Hg3Ta2O2F8 in P1, gap: HSE06, wavelength: 589, thickness: 500 by r2SCAN with spin-orbit coupling, by independent particles and with the shift to HSE06's gap, where absorption reaches 1 per μm → E(α = 1 μm⁻¹) with SOC 2.26 eV
CsRbPb2Br6 in I-42m, gap: HSE06, wavelength: 589, thickness: 500 by PBE with spin-orbit coupling, by independent particles and with the shift to HSE06's gap, where absorption reaches 1 per μm → E(α = 1 μm⁻¹) with SOC 1.62 eV
NiGe2Se4 in P2/m, gap: HSE06, wavelength: 1550, thickness: 500 by PBE with spin-orbit coupling, by independent particles and with the shift to HSE06's gap, where absorption reaches 1 per μm (remark: by direct transitions alone, 0.74 eV above the indirect gap) → E(α = 1 μm⁻¹) with SOC 2.02 eV
AuGaO3 in Pmma, gap: HSE06, wavelength: 589, thickness: 500 by PBE with spin-orbit coupling, by independent particles and with the shift to HSE06's gap, where absorption reaches 1 per μm (remark: by direct transitions alone, 0.22 eV above the indirect gap) → E(α = 1 μm⁻¹) with SOC 2.94 eV
ScTeCl in Pmmn, gap: HSE06, wavelength: 589, thickness: 500 by r2SCAN with spin-orbit coupling, by independent particles and with the shift to HSE06's gap, where absorption reaches 1 per μm (remark: by direct transitions alone, 0.48 eV above the indirect gap) → E(α = 1 μm⁻¹) with SOC 1.55 eV
RaTeI in P4bm, gap: HSE06, wavelength: 589, thickness: 500 by r2SCAN with spin-orbit coupling, by independent particles and with the shift to HSE06's gap, where absorption reaches 1 per μm (remark: by direct transitions alone, 0.06 eV above the indirect gap) → E(α = 1 μm⁻¹) with SOC 1.44 eV
InGa2Se3 in Cm, gap: HSE06, wavelength: 589, thickness: 500 by r2SCAN with spin-orbit coupling, by independent particles and with the shift to HSE06's gap, where absorption reaches 1 per μm → E(α = 1 μm⁻¹) with SOC 1.48 eV